Calculated properties

| compound | space group | system | method | volume [Å³/atom] |
|---|---|---|---|---|
| Ba2BiTaO6 | P4/mmm | at 16 GPa | PBE | 14.6 |